Computed values

## a free-standing (100) film of 8 cation layers cut from polar orthorhombic (Pmn21) HfO2, indexed on a 3.4 × 5.1 × 3.8 Å cell, with 2 H2O taken up on each face per 39 Å² cell
r2SCAN on r2SCAN+rVV10 geometries results
remark: not checked against measurements
E$_{rel}$ w.r.t. monoclinic P21/c bulk and H$_2$O(g) at 0 K: 210.8 meV per cation
relative energy of the parent bulk polymorph, referenced to bulk monoclinic P21/c: 125.0 meV per cation